compound  symmetry  system  functional  E_surf [J/m²]
rhombohedral Ti-Ru compound Ti4Ru  R-3m, #166  (11-20) surface plane, 4.4 Å film  r2SCAN  2.15